DFT results

black orthorhombic CsPbI3, -1.6% [100] uniaxial strain; r2SCAN; lowest optical phonon at the zone centre (negative if imaginary) 16.78 cm⁻¹
PbSnTe2 [R3m]; LDA; lowest optical phonon at the zone centre (negative if imaginary) 50.10 cm⁻¹